| crystal | system | method | Hirshfeld charge on the Ni atom [e] | Hirshfeld charge on the F atom [e] | Hirshfeld charge on the N,N'-diisopropylacetamidinato ligand [e] | Hirshfeld spin population on the Ni atom | Hirshfeld spin population on the F atom | Hirshfeld spin population on the N,N'-diisopropylacetamidinato ligand |
|---|---|---|---|---|---|---|---|---|
| gaseous NiF(iPr-amd)⁻ | doublet, anion of: (N,N'-diisopropylacetamidinato)fluoronickel | ωB97X-D3(BJ) | -0.02 | -0.48 | -0.51 | 0.94 | 0.03 | 0.04 |